Compound & Space group & Functional & Mean atomic volume [Å^3/atom] \\
\hline
MgNi3CuP10 & R3m & PBE & 17.3 \\